Simulation summary

When the (111) face of cobalt iron sulfide (Co₃FeS₄) (P-43m) (top layer Fe, then 4 S) is calculated with DFT (r2SCAN), the workfunction is 4.70 eV.